- Ag₂TaAsO₆ (space group No. 148): MACE-MPA-0 (machine-learned potential) bulk modulus 181 GPa